DFT results

a free-standing (001) film of 6 cation layers cut from polar orthorhombic (Pca21) HfO2 (polar axis c, 1×2 cell, with 2 × (OH⁻ added on the positive face and H⁺ added on the negative face), doped with 2 Dy for Hf and 1 O vacancy per 52 Å² cell, dopants in the outermost cation layer at the polarization's negative face) was studied in LDA on r²SCAN+rVV10 geometries (remark: not checked against measurements), where its solution energy (taking up bixbyite Dy2O3 and giving off monoclinic HfO2) equals -0.634 eV per Dy.